Simulation summary

* HfZrO4 [Pc, #7], yttrium–tungsten complex (Y(Zr)–W(Hf)), polar orthorhombic phase, Hf and Zr in alternate (001) planes, charge -1, spin 1, about C1 symmetry, nucleus: Hf with 7 O at 2.05 to 2.24 Å, 3.52 Å from the atom with the most spin: HSE06 (remark: hardly checked against measurements for such a metal; the isotropic part lacks core polarization) ¹⁷⁷Hf HFC principal value Aii (lowest in magnitude) 5.06 MHz, intermediate-magnitude principal value of the ¹⁷⁷Hf hyperfine tensor 5.29 MHz, largest-magnitude principal value of the ¹⁷⁷Hf hyperfine tensor 6.12 MHz
* Al(N(CH3)2)3 adsorbed on Al-terminated θ-CuAl2(001) precovered with 6.6 I per nm², slab cell with a surface area of 1.83 nm²: rev-vdW-DF2 (remark: this method missed its lab check on clean surfaces; it binds differently on the clean surface) shift in adsorption energy vs. the clean surface (positive if weaker) 1.94 eV
* amorphous In-Ga-Zn oxide (In:Ga:Zn = 2:3:1), O atom (bonded to 1 In and 2 Ga; 3.58 Å from the defect) at an O vacancy (charge +2; the missing O was bonded to 3 In; nearest metals In at 2.2 Å, In at 2.4 Å, In at 2.7 Å, Ga at 2.8 Å and Zn at 3.3 Å): r²SCAN (remark: not checked against measurements; a learned potential made the glass; without the cell's charged background, about 0.2 eV higher per unit of positive charge; with the core hole its sign may differ) initial-state O 1s core-level shift (CLS) from the mean O binding energy in the defect-free film -0.67 eV, initial-state contribution to the O 1s binding energy shift, referenced to the same atom with no defect present -0.23 eV
* third transition state in the aqueous cleavage of the Si-H bond of Si(SiH3)2F-H (a cluster model of silicon) by water (helped by H3PO4), 3 further explicit waters, etchant at 1 mol/L, associative path; at this point: Si-H breaks and H transfer: B3LYP-D4/C-PCM length of the Si–H bond to the leaving group 1.747 Å, magnitude of the imaginary vibrational frequency 864 cm-1
* Ni2Si [Pnma], Cu migration by the vacancy mechanism, on Ni's site, paired with a vacancy of Ni, axes b < a < c, rich limits set by the pure elements or spontaneous vacancies, ignoring other compounds: PBEsol on r2SCAN geometries (remark: the same calculation in r2SCAN missed its lab check; diffusion in real samples may be far faster) diffusion activation energy at the equilibrium vacancy concentration under Ni-rich conditions 2.44 eV, diffusion activation energy at the equilibrium vacancy concentration under Si-rich conditions 1.50 eV
* amorphous phase of In-Ga-Zn-O with 1:3:2 cation stoichiometry, O atom (neighbours Ga at 1.82 Å (which has 4 O), Zn at 1.90 Å (4 O), In at 2.18 Å (5 O); 3.05 Å from the defect) at an O vacancy (charge 0; the missing O was bonded to 2 Ga and 1 Zn; nearest metals Ga at 1.7 Å, Ga at 1.7 Å, Zn at 2.8 Å, Ga at 3.2 Å and Ga at 3.3 Å), broadening width 1 eV, energies corrected to reproduce the experimental peak in ZnO: LAK with a full core hole on r2SCAN geometries (remark: such values missed their lab check; a learned potential made the glass) photon energy at which the O K-edge absorption cross section first reaches 0.25 Mb 531.90 eV, center of gravity of the O K-edge absorption from 528 to 548 eV 538.33 eV, location of the 1st of 2 maxima in the O K-edge absorption cross-section 533.1 eV, energy position of oxygen K-edge XANES peak 2 of 2 536.3 eV
* BiSbTe3 [P2/m, #10], chromium interstitial defect, chemically ordered alloy: DD-RSH-CAM (remark: a lower state may be missing; a further charge may be stable; this method missed its lab check) lowest charge state that is stable 0.00 e
* intermediate in the aqueous cleavage of the Si-O bond of Si(OH)3-OH by water, 1 further explicit water, in pure water, associative path; at this point: adduct: B3LYP-D4/C-PCM length of the Si–O bond to the leaving group 1.715 Å
* beta-Ga2O3, technetium substituting for gallium, charge +3, spin 1/2, on the Ga site with 4 O at a mean 1.84 Å, about Cs symmetry, nucleus: Ga with 6 O at 1.87 to 2.18 Å, 3.35 Å from the atom with the most spin: PBEsol on HSE06 geometries CQ(⁶⁹Ga) 7.81 MHz, spin density integrated over the atom's Voronoi cell 0.003 electrons
* BaF2 [Fm-3m, #225], CaF2 prototype, tensile axis ∥ [100], all other σij = 0: r²SCAN lowest phonon frequency at 10% tensile strain (small-supercell wavevectors, translational modes excluded, negative if imaginary) 1.87 THz, lowest phonon frequency at 15% tensile strain (small-supercell wavevectors, translational modes excluded, negative if imaginary) 1.75 THz
* o-phase Hf0.5Zr0.5O2(100) on an amorphous SiO2 layer, Si atom (bonded to 3 O at 1.61 to 1.62 Å and 1 Si at 2.33 Å; 1.2 Å from the defect's centre; 5.7 Å into the amorphous SiO2 from the interface) at an O vacancy (charge 0; 5.8 Å into the amorphous SiO2 from the interface) in a stack: PBEsol ΔSCF on HSE06 geometries (remark: atoms' shifts narrowly missed their lab check; one small model of the interface; the alloy is an ordered stand-in; the frozen core made Si's shifts 12% too large in test molecules) Si 2p core-electron binding energy shift (ΔCEBE), zeroed at the interior average of the amorphous SiO2 film without the defect -0.76 eV, initial-state (IS) core-level shift ΔEIS of Si 2p, with the mean binding energy inside the defect-free amorphous SiO2 taken as zero -0.39 eV, Si 2p CLS, screening part (ref. mean line inside defect-free a-SiO2) -0.37 eV
* amorphous Ga-Zn-O with Ga:Zn = 1:2, O atom (bonded to 1 Ga and 2 Zn at 1.84 to 1.98 Å), defect-free, melt-quenched sample 6: LAK on r2SCAN geometries (remark: such values missed their lab check; a learned potential made the glass) electric quadrupole coupling constant C_Q of the O-17 nucleus 4.10 MHz
* zinc-blende GaAs [F-43m], As on Ga's site next to C on As's site, charge +1, atom: C with 1 As at 2.01 Å and 3 Ga at 2.12 Å, part of the defect: r2SCAN ΔSCF (remark: such values missed their lab check; one k-point can split like atoms by about 0.3 eV) C 1s binding energy minus that of carbon substituting for arsenic in charge state -1 1.31 eV, C 1s BE shift due to initial-state effects, relative to the C-on-As defect at q = -1 1.38 eV, final-state contribution to the C 1s core-level shift relative to C on the As site in charge state -1 -0.07 eV
* HfN [Fm-3m, #225], V_N–Br complex, Br coordination: 6 Hf + 12 N, vacancy E_f included, Br ref.: HBr with H2 evolved, N ref.: pure element: r2SCAN+rVV10 on rescaled r2SCAN geometries (remark: not checked against measurements) solution energy without ZPE correction 8.20 eV, ZPE-corrected solution energy (ZPE from r2SCAN) 8.22 eV
* oxygen vacancy (V_O) in the vicinity of the SiO2/Ge(001) interface, 5.3 Å into the amorphous SiO2 from interface 2, at a site bonded to 2 Si, Fermi level at the VBM of Ge, against O2 molecules: HISS (remark: one site in one model; not checked against measurements) formation energy (q = +2) 8.82 eV, formation energy (q = +1) 8.30 eV, formation energy (q = 0) 5.45 eV
* α-quartz SiO2, vacancy–carbon complex (V(O)–C(Si)), total magnetic moment 0 μB for q = +2 and 1 μB for q = +1, metastable configuration at q = +1: HSE06 (remark: one charge is never the lowest (negative U); an unsure charge correction; other motions may carry the capture; such barriers missed their lab check, and real ones can be far lower) electron capture barrier from Marcus theory (initial charge state +2) 0.11 eV